Computed values

monoclinic AlInN<sub>3</sub>Sc (No. 12), C2 order with 57% unlike pairs by PET-OMat-S (machine-learned potential) => incompressibility 199 GPa